First-principles data

| Formula | Space group | System | Functional | Net spin on the atom (in its Voronoi cell) [electrons] |
|---|---|---|---|---|
| diamond cubic silicon | Fd-3m, #227 | defect pair of the Mn interstitial and a substitutional B impurity (Mn_{i}–B_{Si}), charge 0, spin 2, about Cs symmetry, nucleus: Mn with 1 B at 2.25 Å and 9 Si at 2.41 to 2.81 Å, part of the defect and with the most spin | r2SCAN on HSE06 geometries | 3.459 |